Simulation summary

At the DFT (r2SCAN) level, Li5Ti10B24 (space group P6/mmm) shows a formation energy of -0.90 eV/atom.
At the DFT (r2SCAN) level, CdZnHf4N3 (space group P6_3mc) shows a formation energy of -1.23 eV/atom.
At the r²SCAN+rVV10 level, Ta7Te4Se9 (space group P1) shows a formation energy of -0.76 eV/atom.
According to DFT (r2SCAN), Nb2Ag2Hg7Pb5S4 (space group P3m1) has a formation energy of -0.34 eV/atom.
According to HSEsol, CaCu16Be7Ge8Te32 (space group P-4) has a formation energy of -0.28 eV/atom.
At the DFT (r2SCAN) level, La5Si4 (space group P6/mmm) shows a formation energy of -0.74 eV/atom.
According to DFT (r2SCAN), Ba6Ga10Al2O23(O2) (space group C2) has a formation energy of -2.51 eV/atom.
At the DFT (r2SCAN) level, Mn2GaO6 (space group Pnnm) shows a formation energy of -1.82 eV/atom.
According to DFT (r2SCAN), Co3NiIr2 (space group C2/m) has a formation energy of 0.01 eV/atom.
At the DFT (r2SCAN) level, Nb5N6 (space group P3112) shows a formation energy of -1.21 eV/atom.
According to r²SCAN+rVV10, KInF3 (space group P2_1/c) has a formation energy of -2.73 eV/atom.
At the DFT (r2SCAN) level, CaY4Cu4Zn (space group P4/m) shows a formation energy of -0.22 eV/atom.
At the r²SCAN+rVV10 level, Ag16Cd7Mn2Sn7Te24S6I2 (space group Cm) shows a formation energy of -0.26 eV/atom.
At the r²SCAN+rVV10 level, Y2HfO4F2 (space group P-3m1) shows a formation energy of -4.08 eV/atom.
At the DFT (r2SCAN) level, aluminium trifluoride (space group P1) shows a formation energy of -3.83 eV/atom. When AlF3 (R-3c) is measured, the formation enthalpy is -1510.4 kJ/mol (single crystal, 298.15 K, fluorine combustion calorimetry).
At the DFT (r2SCAN) level, Gd2BiO2 (space group I4/mmm) shows a formation energy of -2.87 eV/atom.
At the DFT (r2SCAN) level, Hf2PtN (space group Cmcm) shows a formation energy of -1.48 eV/atom.
According to DFT (r2SCAN), Mo3CrC4 (space group P-6m2) has a formation energy of -0.04 eV/atom.
At the DFT (r2SCAN) level, Ba3MoO6 (space group P1) shows a formation energy of -2.82 eV/atom.
At the r²SCAN+U level, Sm2AlCrO6 (space group P2_1/c) shows a formation energy of -3.44 eV/atom.
At the DFT (r2SCAN) level, CsTi24Ta6Ga9C18O6 (space group P-62m) shows a formation energy of -1.17 eV/atom.
At the DFT (r2SCAN) level, RbSbO2 (space group C2/c) shows a formation energy of -1.63 eV/atom.
At the DFT (r2SCAN) level, Bi15CuTi15MoO56 (space group P1) shows a formation energy of -2.37 eV/atom.
At the r²SCAN+rVV10 level, InGaAs2 (space group Pmn2_1) shows a formation energy of -0.39 eV/atom.